crystal  symmetry  theory  result
C₁₀H₂₀O₇  P-1  HSE06  computed band gap Eg 6.83 eV
Ag6In2Sn  P-1  r²SCAN  shortest Ag–In bond length 2.92 angstrom; shortest Ag–Ag distance 2.93 angstrom; shortest Ag–Sn bond length 2.96 angstrom
Mg3Hf2ZrN6  C2/m  r²SCAN  electron band mass 0.38 m0
CuAgIn  Pnma  r²SCAN  resistivity–mean free path product along the worst axis 14.3 ×10⁻¹⁶ Ω m²
CrPd6Au3  P21/m  r²SCAN  orbital-resolved DOS at EF for Cr 3d (eV⁻¹ per Cr atom) 1.96; orbital-resolved DOS at EF for Pd 4d (eV⁻¹ per Pd atom) 0.88; orbital-resolved DOS at EF for Au 5d (eV⁻¹ per Au atom) 0.21
CuAlGeTe4  I-4  r²SCAN+rVV10  Cu 3d orbital occupancy per atom 9.8; occupied Cu 3d band center relative to the valence band maximum -2.17 eV; Al 3p orbital occupancy per atom 1.9; Ge 4s orbital occupancy per atom 1.5; occupied Ge 4s band center relative to the valence band maximum -9.47 eV; Ge 4p orbital occupancy per atom 2.5
YMn3B2  P6/mmm  r²SCAN  magnetic moment per atom 1.13 μB per atom
W₂FePt  I4/mmm  r²SCAN  ΔHf 0.00 eV/atom
KAu₄Sn₂  I-4c2  r²SCAN  reflectance at 450 nm 55 %; reflectance at 550 nm 49 %; reflectance at 633 nm 51 %; reflectance at 650 nm 50 %
eta2-CuAl  -  r²SCAN  mean imaginary part of the interband dielectric function from 800 to 2500 nm 20
Ca₂Ag₃ZnGa₄  P-4m2  r²SCAN  ΔHf -0.30 eV/atom
PdAu₂Te₆  P-31m  r²SCAN+rVV10  main component Vzz of the EFG tensor at Pd 1.40 ×10²¹ V/m²; EFG asymmetry parameter η at the Pd site 0.00; magnitude of CQ(Pd) 22.4 MHz; highest Pd NQR frequency 6.72 MHz; main component Vzz of the EFG tensor at Te -10.4 ×10²¹ V/m²; EFG asymmetry parameter η at the Te site 0.91
Y4InSe3  Cmmm  r²SCAN+rVV10  In 5s orbital occupancy per atom 1.2; occupied In 5s band center relative to the Fermi level -5.68 eV; In 5p orbital occupancy per atom 2.5; occupied In 5p band center relative to the Fermi level -1.41 eV; Y 4d orbital occupancy per atom 2.1; Se 4p orbital occupancy per atom 4.6
Ti2IrGa  F-43m  r²SCAN  orbital-resolved DOS at EF for Ti 3d (eV⁻¹ per Ti atom) 0.70; orbital-resolved DOS at EF for Ir 5d (eV⁻¹ per Ir atom) 0.31; orbital-resolved DOS at EF for Ga 4s (eV⁻¹ per Ga atom) 0.005; orbital-resolved DOS at EF for Ga 4p (eV⁻¹ per Ga atom) 0.049
CuMn₃Sn₂S₈  R3m  r²SCAN  avg. Bader charge (Cu) 0.62 e; avg. Bader charge (Mn) 1.30 e; avg. Bader charge (Sn) 1.60 e; avg. Bader charge (S) -0.97 e
K₂LiCdCl₅  Cmc2₁  r²SCAN+rVV10 shifted to the HSE06 gap  RI at 589 nm (along a) 1.70; RI at 589 nm (along b) 1.71; index of refraction for c-polarized light (589 nm) 1.68